Calculated properties

[r²SCAN] Mg₃Si₉B₃₆C (R3m, rhombohedral): Mg RMS displacement per axis at 0 K = 0.079 Å, Si RMS displacement per axis at 0 K = 0.043 Å, B RMS displacement per axis at 0 K = 0.051 Å, C RMS displacement per axis at 0 K = 0.046 Å